DFT results

formula  space group  functional  G [GPa]  tensile modulus [GPa]
Al4Nb2Sc  I4/mmm, tetragonal  PBEsol  80  196
Ga7Mn9  P4mm, tetragonal  r2SCAN  61  150